First-principles data

Task: estimate the DFT-r2SCAN result for SrRhIrAs2 in I-4m2.
Answer: resistivity times mean free path along worst axis 17.1 ×10⁻¹⁶ Ω m²

Q: What does DFT-r2SCAN give for Ti2Nb4Zn3C3 in C2/c?
A: The resistivity times mean free path along worst axis is 26.2 ×10⁻¹⁶ Ω m².

Task: estimate the r2SCAN+rVV10 result for La4As3F in Cmmm.
Answer: resistivity times mean free path along worst axis 28.0 ×10⁻¹⁶ Ω m²

Q: What does DFT-r2SCAN give for Ba2Sr3GaAl5 in P-6m2?
A: The resistivity times mean free path along worst axis is 33.0 ×10⁻¹⁶ Ω m² and the spin polarisation of current is 3 %.

Task: estimate the DFT-r2SCAN result for Pt2Ga13 in P-1.
Answer: resistivity times mean free path along worst axis 22.2 ×10⁻¹⁶ Ω m²

Task: estimate the DFT-r2SCAN result for Sc4RuCu2Zn in R-3m.
Answer: resistivity times mean free path along worst axis 14.5 ×10⁻¹⁶ Ω m²

Task: estimate the DFT-r2SCAN result for Hf2ZnAl2 in C2/m.
Answer: resistivity times mean free path along worst axis 31.2 ×10⁻¹⁶ Ω m²

Task: estimate the DFT-r2SCAN result for AgAu3Zn5 in P63/mcm.
Answer: resistivity times mean free path along worst axis 15.4 ×10⁻¹⁶ Ω m²

Q: What does DFT-r2SCAN give for Er5Pt3 in P63/mcm?
A: The resistivity times mean free path along worst axis is 27.3 ×10⁻¹⁶ Ω m².

Q: What does DFT-r2SCAN give for ThRu2Ge2 in I4/mmm?
A: The resistivity times mean free path along worst axis is 22.8 ×10⁻¹⁶ Ω m².

Task: estimate the DFT-r2SCAN result for Fe2Pt in C2/m.
Answer: resistivity times mean free path along worst axis 13.0 ×10⁻¹⁶ Ω m² and spin polarisation of current 68 %

Task: estimate the DFT-r2SCAN result for Ta3V3Ir2 in Pmm2.
Answer: resistivity times mean free path along worst axis 16.4 ×10⁻¹⁶ Ω m²

Q: What does DFT-r2SCAN give for Ca2AgGe in P4/mmm?
A: The resistivity times mean free path along worst axis is 34.3 ×10⁻¹⁶ Ω m².

Q: What does DFT-r2SCAN give for AcPa9O20 in P-1?
A: The resistivity times mean free path along worst axis is 817 ×10⁻¹⁶ Ω m² and the spin polarisation of current is 100 %.

Task: estimate the DFT-r2SCAN result for Zr3Ni2IrAl3 in P-62m.
Answer: resistivity times mean free path along worst axis 34.1 ×10⁻¹⁶ Ω m²

Task: estimate the DFT-r2SCAN result for VPt2Ag in P4/mmm.
Answer: resistivity times mean free path along worst axis 15.1 ×10⁻¹⁶ Ω m²

Task: estimate the DFT-r2SCAN result for Y2ScRh3 in P4/mmm.
Answer: resistivity times mean free path along worst axis 16.6 ×10⁻¹⁶ Ω m²

Task: estimate the r2SCAN+rVV10 result for Tm5Sb3 in Pnma.
Answer: resistivity times mean free path along worst axis 55.4 ×10⁻¹⁶ Ω m²

Q: What does DFT-r2SCAN give for MnCo4Ga3 in Pmmm?
A: The resistivity times mean free path along worst axis is 42.4 ×10⁻¹⁶ Ω m² and the spin polarisation of current is 25 %.

Task: estimate the DFT-r2SCAN result for BaAu2GaSn in P4/nmm.
Answer: resistivity times mean free path along worst axis 59.3 ×10⁻¹⁶ Ω m²

Q: What does DFT-r2SCAN give for Y2Mg17 in R-3m?
A: The resistivity times mean free path along worst axis is 26.8 ×10⁻¹⁶ Ω m².

Q: What does DFT-r2SCAN give for Ta3Co4B7 in Cmcm?
A: The resistivity times mean free path along worst axis is 29.5 ×10⁻¹⁶ Ω m² and the spin polarisation of current is 3 %.

Q: What does DFT-r2SCAN give for Cu3Ir3S8 in R-3m?
A: The resistivity times mean free path along worst axis is 42.3 ×10⁻¹⁶ Ω m².

Task: estimate the DFT-r2SCAN result for Hf3Pd4As4 in Pm.
Answer: resistivity times mean free path along worst axis 358 ×10⁻¹⁶ Ω m²

Task: estimate the DFT-r2SCAN result for Ti5Sn3 in P63/mcm.
Answer: resistivity times mean free path along worst axis 33.9 ×10⁻¹⁶ Ω m²

Task: estimate the DFT-r2SCAN result for Pd3BiP in Pnma.
Answer: resistivity times mean free path along worst axis 20.9 ×10⁻¹⁶ Ω m²

Q: What does DFT-r2SCAN give for LaPdCuAl2 in P4/nmm?
A: The resistivity times mean free path along worst axis is 27.5 ×10⁻¹⁶ Ω m².

Task: estimate the DFT-r2SCAN result for Sr3Cu2O7 in I4/mmm.
Answer: resistivity times mean free path along worst axis 144 ×10⁻¹⁶ Ω m² and spin polarisation of current 4 %

Q: What does DFT-r2SCAN give for BaPd3As in P4/nmm?
A: The resistivity times mean free path along worst axis is 24.0 ×10⁻¹⁶ Ω m².

Task: estimate the DFT-r2SCAN result for MoCrPd6 in P4/mmm.
Answer: resistivity times mean free path along worst axis 50.9 ×10⁻¹⁶ Ω m²

Task: estimate the r2SCAN+rVV10 result for CaY4Te5 in I4/m.
Answer: resistivity times mean free path along worst axis 19.1 ×10⁻¹⁶ Ω m²

Q: What does DFT-r2SCAN give for Li5Pd6Ge in Cmmm?
A: The resistivity times mean free path along worst axis is 17.6 ×10⁻¹⁶ Ω m².